First-principles data

- SrPd2In3 (space group C2/m, #12): r²SCAN states at the Fermi level per eV per atom of its element (Sr 4d) 0.39, states at the Fermi level per eV per atom of its element (Pd 4d) 0.19, states at the Fermi level per eV per atom of its element (In 5s) 0.055, states at the Fermi level per eV per atom of its element (In 5p) 0.45
- Ti3Pd2Zn2 (space group R-3m): r²SCAN states at the Fermi level per eV per atom of its element (Ti 3d) 0.98, states at the Fermi level per eV per atom of its element (Pd 4d) 0.20, states at the Fermi level per eV per atom of its element (Zn 3d) 0.010
- AuSb3 (space group R-3m): r2SCAN+rVV10 states at the Fermi level per eV per atom of its element (Au 5d) 0.11, states at the Fermi level per eV per atom of its element (Sb 5s) 0.050, states at the Fermi level per eV per atom of its element (Sb 5p) 0.47
- La4Sc (space group R-3m): r²SCAN states at the Fermi level per eV per atom of its element (La 5d) 0.82, states at the Fermi level per eV per atom of its element (La 4f) 0.11, states at the Fermi level per eV per atom of its element (Sc 3d) 1.10
- Cs2PtAs (space group Amm2, #38): r2SCAN+rVV10 states at the Fermi level per eV per atom of its element (Pt 5d) 0.41, states at the Fermi level per eV per atom of its element (As 4s) 0.003, states at the Fermi level per eV per atom of its element (As 4p) 0.58
- ScTiBe2Si2 (space group P-3m1, #164): r²SCAN states at the Fermi level per eV per atom of its element (Sc 3d) 0.66, states at the Fermi level per eV per atom of its element (Ti 3d) 0.92, states at the Fermi level per eV per atom of its element (Si 3p) 0.11
- Ni4Rh4Zn (space group I4/mmm, #139): r²SCAN states at the Fermi level per eV per atom of its element (Ni 3d) 0.75, states at the Fermi level per eV per atom of its element (Rh 4d) 0.72, states at the Fermi level per eV per atom of its element (Zn 3d) 0.014
- Th3Ni3Sn4 (space group I-43d, #220): r²SCAN states at the Fermi level per eV per atom of its element (Th 6d) 0.88, states at the Fermi level per eV per atom of its element (Th 5f) 0.41, states at the Fermi level per eV per atom of its element (Ni 3d) 0.78, states at the Fermi level per eV per atom of its element (Sn 5s) 0.042, states at the Fermi level per eV per atom of its element (Sn 5p) 0.94
- IrNb9S20 (space group P-1, #2): r2SCAN+rVV10 states at the Fermi level per eV per atom of its element (Ir 5d) 0.11, states at the Fermi level per eV per atom of its element (Nb 4d) 0.71, states at the Fermi level per eV per atom of its element (S 3p) 0.13
- Sr2ReO3N (space group Cmcm): r²SCAN states at the Fermi level per eV per atom of its element (Sr 4d) 0.048, states at the Fermi level per eV per atom of its element (Re 5d) 1.36, states at the Fermi level per eV per atom of its element (O 2p) 0.15, states at the Fermi level per eV per atom of its element (N 2p) 0.070
- MgSc2Ta3N6 (space group C2/m): r²SCAN states at the Fermi level per eV per atom of its element (Sc 3d) 0.19, states at the Fermi level per eV per atom of its element (Ta 5d) 0.69, states at the Fermi level per eV per atom of its element (N 2p) 0.10
- Pt5CuZn6 (space group Cmmm, #65): r²SCAN states at the Fermi level per eV per atom of its element (Pt 5d) 0.17, states at the Fermi level per eV per atom of its element (Cu 3d) 0.090, states at the Fermi level per eV per atom of its element (Zn 3d) 0.008
- Ni2InGa (space group P4/mmm, #123): r²SCAN states at the Fermi level per eV per atom of its element (Ni 3d) 0.50, states at the Fermi level per eV per atom of its element (In 5s) 0.047, states at the Fermi level per eV per atom of its element (In 5p) 0.26, states at the Fermi level per eV per atom of its element (Ga 4s) 0.038, states at the Fermi level per eV per atom of its element (Ga 4p) 0.23
- BaCaAg2In2 (space group P-3m1): r²SCAN states at the Fermi level per eV per atom of its element (Ba 5d) 0.84, states at the Fermi level per eV per atom of its element (Ca 3d) 0.67, states at the Fermi level per eV per atom of its element (Ag 4d) 0.076, states at the Fermi level per eV per atom of its element (In 5s) 0.030, states at the Fermi level per eV per atom of its element (In 5p) 1.49
- La12SnSi5 (space group Immm, #71): r²SCAN states at the Fermi level per eV per atom of its element (La 5d) 0.86, states at the Fermi level per eV per atom of its element (La 4f) 0.070, states at the Fermi level per eV per atom of its element (Sn 5s) 0.004, states at the Fermi level per eV per atom of its element (Sn 5p) 0.10, states at the Fermi level per eV per atom of its element (Si 3p) 0.095
- Hf4BTe5 (space group C2/m, #12): r2SCAN+rVV10 states at the Fermi level per eV per atom of its element (Hf 5d) 0.45, states at the Fermi level per eV per atom of its element (B 2p) 0.062, states at the Fermi level per eV per atom of its element (Te 5s) 0.003, states at the Fermi level per eV per atom of its element (Te 5p) 0.24
- Sc5HfZn4 (space group P4/mmm, #123): r²SCAN states at the Fermi level per eV per atom of its element (Sc 3d) 1.09, states at the Fermi level per eV per atom of its element (Hf 5d) 1.12, states at the Fermi level per eV per atom of its element (Zn 3d) 0.019
- Ti4MoBi2 (space group I4/mcm): r²SCAN states at the Fermi level per eV per atom of its element (Ti 3d) 0.87, states at the Fermi level per eV per atom of its element (Mo 4d) 0.25, states at the Fermi level per eV per atom of its element (Bi 6s) 0.009, states at the Fermi level per eV per atom of its element (Bi 6p) 0.19
- Ba2PdAuAl4 (space group Amm2, #38): r²SCAN states at the Fermi level per eV per atom of its element (Ba 5d) 0.65, states at the Fermi level per eV per atom of its element (Pd 4d) 0.16, states at the Fermi level per eV per atom of its element (Au 5d) 0.083, states at the Fermi level per eV per atom of its element (Al 3p) 0.46
- Hf2Ni6Ge (space group P-3m1, #164): r²SCAN states at the Fermi level per eV per atom of its element (Hf 5d) 0.51, states at the Fermi level per eV per atom of its element (Ni 3d) 0.56, states at the Fermi level per eV per atom of its element (Ge 4s) 0.037, states at the Fermi level per eV per atom of its element (Ge 4p) 0.41
- Y2Pd3AgGe4 (space group P-4m2, #115): r²SCAN states at the Fermi level per eV per atom of its element (Y 4d) 0.53, states at the Fermi level per eV per atom of its element (Pd 4d) 0.23, states at the Fermi level per eV per atom of its element (Ag 4d) 0.092, states at the Fermi level per eV per atom of its element (Ge 4s) 0.060, states at the Fermi level per eV per atom of its element (Ge 4p) 0.37
- V14WFe (space group Cmmm, #65): r²SCAN states at the Fermi level per eV per atom of its element (V 3d) 1.16, states at the Fermi level per eV per atom of its element (W 5d) 0.46, states at the Fermi level per eV per atom of its element (Fe 3d) 0.64
- Au6GaSn (space group R-3, #148): r²SCAN states at the Fermi level per eV per atom of its element (Au 5d) 0.060, states at the Fermi level per eV per atom of its element (Ga 4s) 0.096, states at the Fermi level per eV per atom of its element (Ga 4p) 0.27, states at the Fermi level per eV per atom of its element (Sn 5s) 0.087, states at the Fermi level per eV per atom of its element (Sn 5p) 0.29
- Zr5GaSi3 (space group P63/mcm, #193): r²SCAN states at the Fermi level per eV per atom of its element (Zr 4d) 0.84, states at the Fermi level per eV per atom of its element (Ga 4s) 0.009, states at the Fermi level per eV per atom of its element (Ga 4p) 0.37, states at the Fermi level per eV per atom of its element (Si 3p) 0.16